| crystal | space group | case | theory | remark | enthalpy of formation [eV atom⁻¹] | measured |
|---|---|---|---|---|---|---|
| Mg2CdZnTe4 | Cm | - | PBEsol | doubtful: it includes the strain energy of another functional's geometry | -0.58 | - |
| tetragonal CsLa₂CAs | P4mm | - | PBEsol | - | -0.15 | - |
| tetragonal PbAl₂ZrO₆ | I4̄2m | - | PBE | doubtful: it includes the strain energy of another functional's geometry | -2.55 | - |
| tetragonal Cd₃Sn₂ZnO₆ | P4mm | - | r2SCAN | doubtful: it includes the strain energy of another functional's geometry | -0.99 | - |
| trigonal Pb₃GeSn₂ | P3m1 | - | PET-MAD-S 1.6 (machine-learned potential) | - | 0.16 | - |
| trigonal Ge₂InBiTe₅ | P3̄m1 | - | SevenNet-l3i5 (machine-learned potential) | doubtful: it includes the strain energy of another functional's geometry | -0.17 | - |
| tetragonal Sr₂HfSnO₆ | I4/m | - | PBEsol | - | -2.92 | - |
| α-cristobalite silica | P4₁2₁2 | - | PW91 | doubtful: it includes the strain energy of another functional's geometry | -2.74 | formation enthalpy = -907.8 kJ/mol (alpha cristobalite, 298 K) |
| TiGe | P63/mmc | started as wurtzite | LDA | - | -0.17 | - |
| orthorhombic Ga₃Al₃Sb₄As₂ | Pmm2 | - | r2SCAN | - | -0.31 | - |
| orthorhombic InGa₂N₂Sb | Imm2 | - | PBEsol | - | -0.15 | - |
| trigonal TaTiMoP₃ | P3m1 | - | PET-OMat-S (machine-learned potential) | - | -0.88 | - |
| rhombohedral GeAl₂SnO₆ | R3 | - | PBE | - | -2.01 | - |
| Cd3PbO4 | I4mm | - | r2SCAN+rVV10 | doubtful: it includes the strain energy of another functional's geometry | -0.97 | - |
| orthorhombic Ru₃Al | Immm | - | PBE | doubtful: it includes the strain energy of another functional's geometry | -0.12 | - |
| tetragonal Fe₂CoNi | P4/mmm | - | PBE | - | 0.01 | - |